First-principles data

Sn7Ti3O20 (Cmmm, orthorhombic)
functional: HSE06
calculated VBM–CBM gap: 3.23 eV

ordered Cd0.75Zn0.25S (P-43m, cubic)
functional: HSE06
calculated VBM–CBM gap: 2.38 eV

Zn11BeTi24O60 (Imm2)
functional: HSE06
calculated VBM–CBM gap: 4.66 eV

AlNb4C3 MAX phase, nonmagnetic calculation
functional: r2SCAN
calculated VBM–CBM gap: 0.00 eV
lab value: AlNb4C3 (Ti4AlN3 type, P63/mmc): band gap 0 eV (metallic, no gap)

Ti3GeO8 (C222, orthorhombic)
functional: DD-r2SCANH with spin-orbit coupling
calculated VBM–CBM gap: 4.41 eV

MoCa6O8 (Fm-3m, cubic)
functional: r2SCAN
calculated VBM–CBM gap: 0.46 eV

BaZnAsF (P4/nmm)
functional: r2SCANh
calculated VBM–CBM gap: 1.09 eV

MoPt17O36 (P-3m1, trigonal)
functional: HSE06
calculated VBM–CBM gap: 1.76 eV

cubic perovskite ZrBaO3
functional: HSE06
calculated VBM–CBM gap: 4.72 eV
lab value: band gap 5.3 eV (cubic perovskite)

In3CuSe5 (P1, triclinic)
functional: r2SCAN+rVV10
calculated VBM–CBM gap: 0.53 eV
lab value: In3CuSe5 (phase not stated): band gap 1.18 eV (ordered vacancy compound)

La2Ge3 (P-1, triclinic)
functional: r2SCAN
calculated VBM–CBM gap: 0.00 eV

MoScN (P4/nmm, tetragonal)
functional: r2SCAN
calculated VBM–CBM gap: 0.00 eV